{"compound": "CH3C(C)CHC/Ru(0001) adsorption system", "method": "RPBE//rev-vdW-DF2", "remark": "the same calculation in rev-vdW-DF2 missed its lab check", "formation energy relative to CH4(g) and H2(g) [eV]": 5.48}
{"compound": "quartz (SiO2)", "space_group": "#154", "system": "zinc replacing silicon (ZnSi)", "method": "HSE06 hybrid DFT", "ZPL (e⁻ capture at q = -1) [eV]": 4.61, "Franck–Condon relaxation energy on electron trapping by the -1 charge state [eV]": 0.92, "mean phonon energy of the q → q − 1 electron-capture transition with q = -1 [meV]": 104, "Huang–Rhys factor (lower bound) for electron capture in the -1 charge state": 8.9, "classical electron capture barrier for charge state -1 [eV]": 3.68, "emission peak energy for radiative electron capture in charge state -1 [eV]": 3.69}
{"compound": "Si(100)-(2×1):H with one H per dimer atom", "system": "reaction Si-H* + MoCl5 → Si-Cl* + MoHCl4 at a full inhibitor layer of butylphosphonic acid (bound by BuPO3H2 + H* → PC4H10O3* + H2; 5.1 per nm²), in-plane cell area 1.18 nm²", "method": "HSE06-D3(BJ)//r²SCAN+rVV10", "remark": "not checked against measurements; a surface atom is drawn up, over an unknown barrier; from a constrained structure, not a true saddle; its electronic state is in doubt; other bonds change too", "TS energy relative to separated reactants [eV]": 2.12, "barrier height measured from the adsorbed state [eV]": 2.70, "ΔE‡ shift of the TS level by the inhibitor (inhibited − uninhibited, best site on each) [eV]": 2.38}
{"compound": "the reaction Al(CH3)Cl* → AlCl* + CH3* on Ni(111)", "method": "rev-vdW-DF2", "remark": "this method puts whole depositions too far uphill", "ΔEr (each adsorbed species calculated separately) [eV]": -0.16}
{"compound": "Cu", "space_group": "#225", "system": "uniaxial deformation normal to the (100) planes, Poisson effect suppressed", "method": "r2SCAN meta-GGA", "bond length d of the most stretched Cu–Cu pair at a tensile strain of 15% [angstrom]": 2.723}
{"compound": "Lu6Ni2Ga", "space_group": "#71", "system": "r²SCAN geometry, a < b < c setting", "method": "r²SCAN with spin–orbit coupling + Boltzmann transport with a constant relaxation time", "remark": "the same calculation in r2SCAN missed its lab check on Hall coefficients for a constant mean free path; a component's sign depends on the scattering that is assumed", "weak-field ordinary Hall coefficient at 295 K with the magnetic field along the a axis [×10⁻¹⁰ m³/C]": -1.48, "ordinary low-field Hall coefficient RH for B ∥ b at 295 K (negative for electrons) [×10⁻¹⁰ m³/C]": 10.6, "ordinary part of the weak-field Hall coefficient at 295 K for H//c (RH < 0 if electron-like) [×10⁻¹⁰ m³/C]": 6.41, "direction-averaged initial slope dρ_H/dB of the ordinary Hall resistivity at 295 K (negative if electron-like) [×10⁻¹⁰ m³/C]": 5.19}
{"compound": "vacancy-compensated Sc-doped Pca2₁ ZrO2, Sc on 6.25% of cation sites and vacancies on 1.56% of O sites", "system": "ε = +2% (biaxial), (111) film, Zr30Sc2O63 SQS supercell, uniform P reversal along the tetragonal-mediated path", "method": "HSE06 on r²SCAN+rVV10 geometries", "remark": "not checked against measurements", "barrier height for polarization switching [meV per formula unit]": 25.5}
{"compound": "gas-phase dissociative electron attachment e⁻ + BH3(OMe2) → BH2(OMe2) + H⁻", "method": "r²SCAN-D4//ωB97X-D3(BJ)", "remark": "not checked against measurements", "thermochemical threshold at 0 K [eV]": 3.46}
{"compound": "ordered Hf0.5Zr0.5O2", "space_group": "#4", "system": "yttrium replacing hafnium (YHf), alloy with an ordered atomic arrangement", "method": "r²SCAN with HSE06 band edges", "remark": "this method missed its lab check", "highest stable charge state [e]": 1, "lower end of the stable charge-state range [e]": -1}
{"compound": "aqueous-phase reaction of HF2⁻ with SiH2(OH)-SiH2SiH3 (Si cluster model) that breaks the Si-Si bond", "system": "3 added explicit waters, c(etchant) = 1 mol/L, along the associative path", "method": "DLPNO-CCSD(T)/CBS//B3LYP-D4 plus ωB97M-V/SMD solvation", "remark": "this method missed its lab check", "ΔG(separated reactants → reactant complex) at 25 °C [kJ mol⁻¹]": 20.9, "G(TS1) − G(separated reactants) for Si–F formation at 25 °C [kJ mol⁻¹]": 58.2, "Gibbs energy change from the separated reactants to the first intermediate (adduct) at 25 °C [kJ mol⁻¹]": 38.1, "free energy of the second transition state (Si–Si bond breaking) with respect to the isolated reactants at 25 °C [kJ mol⁻¹]": 62.8, "second-intermediate free energy referenced to the free reactants (bond broken, entering group bonded to the centre, 25 °C) [kJ mol⁻¹]": 47.9, "ΔG(TS3, 2 H transfers) vs. separated reactants at 25 °C [kJ mol⁻¹]": 59.9}
{"compound": "isolated system of one neutral potassium atom and one neutral scandium atom", "system": "ΔE = E_pair − ΣE_atom, lowest electronic state identified", "method": "scalar-relativistic LDA", "remark": "not checked against measurements", "two-body interaction energy at 0.2 Å separation [eV]": 7739.0, "two-body interaction energy at 0.25 Å separation [eV]": 4967.2, "two-body interaction energy at 0.3 Å separation [eV]": 3276.7, "two-body interaction energy at 0.35 Å separation [eV]": 2244.3, "two-body interaction energy at 0.4 Å separation [eV]": 1593.5, "two-body interaction energy at 0.45 Å separation [eV]": 1161.7}
{"compound": "gas-phase dissociative electron attachment e⁻ + In(OiPr)3 → In(OiPr)2 + OiPr⁻", "method": "r²SCAN-D4//ωB97X-D3(BJ)", "remark": "not checked against measurements", "thermochemical threshold at 0 K [eV]": 1.15}
{"compound": "WSi2", "space_group": "#139", "system": "free-standing 0.45 nm thick (110) film, 2-layer slab at 300 K, current in the [1-1-1] direction", "method": "PBEsol on rescaled r²SCAN geometries", "remark": "not checked against measurements", "ballistic conductance per unit width for a Fermi level shift of -0.2 eV [G₀/nm]": 5.50, "ballistic conductance per unit width for a Fermi level shift of -0.1 eV [G₀/nm]": 4.75, "ballistic conductance per unit width for a Fermi level shift of +0.1 eV [G₀/nm]": 5.36, "ballistic conductance per unit width for a Fermi level shift of +0.2 eV [G₀/nm]": 5.14}
{"compound": "amorphous InGaZnO4", "system": "O atom (bonded to 2 In, 1 Ga and 1 Zn at 1.93 to 2.27 Å) (the higher in coupling of 2 such), melt-quench model no. 6, without defects", "method": "HSE06 on r²SCAN geometries", "remark": "such values missed their lab check; a learned potential made the glass", "¹⁷O QCC (C_Q) [MHz]": 1.90}
{"compound": "reaction Co(iPr-amd)* → Co(CH3CH(CH2)NC(CH3)NCH(CH3)CH3)* + H* on Co(0001)", "system": "iPr-amd: N,N'-diisopropylacetamidinate", "method": "RPBE//rev-vdW-DF2", "activation barrier relative to the adsorbed reactant [eV]": 1.21}
{"compound": "Al3Sc(111) slab with Al/Sc termination carrying adsorbed Al(N(CH3)2)Br2", "method": "optB88-vdW//rev-vdW-DF2", "remark": "the same calculation in rev-vdW-DF2 missed its lab check on binding energies", "harmonic Gibbs free energy of adsorption at 10 Pa and 200 °C [eV]": -0.70, "harmonic Gibbs free energy of adsorption at 10 Pa and 300 °C [eV]": -0.41, "harmonic Gibbs free energy of adsorption at 10 Pa and 400 °C [eV]": -0.12}